Calculated properties

an O vacancy holding one H in amorphous In-Ga-Zn oxide (In:Ga:Zn = 4:2:3), mean over 3 sites with 1 In + 1 Ga + 1 Zn around the site
functional: HSE06
remark: a learned potential made the glass; not checked against measurements
reaction energy per H of filling the vacancy from H2 gas (negative if favourable) (charge 0 when empty and +1 when filled, Fermi level at the conduction band minimum): -0.35 eV